Computed values

[HSE06] ScLa2 in I4/mmm (remark: doubtful: it includes the strain energy of another functional's geometry): E_form = 0.11 eV per atom
[OFR2] Sr2Y in R-3m (remark: doubtful: it includes the strain energy of another functional's geometry): E_form = 0.21 eV per atom
[MACE-MPA-0 (machine-learned potential)] NaLi2Se9 in Imm2: E_form = -0.38 eV per atom
[PET-OMat-S (machine-learned potential)] MoCu2 in Fd-3m: E_form = 0.21 eV per atom
[r2SCAN+rVV10] ZrNiSi4 in R-3m: E_form = -0.42 eV per atom
[r2SCAN+rVV10] delafossite RhPdO2: E_form = -0.76 eV per atom
[TM] Ru2N in P63/mmc: E_form = 0.36 eV per atom
[vdW-DF-cx] Sc2PdCu in P4/mmm: E_form = -0.59 eV per atom
[r2SCAN+rVV10] Ta2PtAl3 in P63/mmc: E_form = -0.69 eV per atom
[PBEsol] Y2AlInO6 in Cm: E_form = -2.99 eV per atom
[HSE06] Mg2In2I3BrCl2 in Fmmm: E_form = -1.17 eV per atom
[rev-vdW-DF2] Pb2SnI6 in R-3m: E_form = -0.91 eV per atom
[LDA] CsKPdO2 in C2/m (remark: doubtful: it includes the strain energy of another functional's geometry): E_form = -1.21 eV per atom
[optB86b-vdW] Nb5Zn in P-62m: E_form = 0.21 eV per atom
[AM05] BeCdGe2As4 in I-4 (remark: doubtful: it includes the strain energy of another functional's geometry): E_form = -0.07 eV per atom
[rVV10] Ge3Bi2SeTe5 in R3m: E_form = -0.15 eV per atom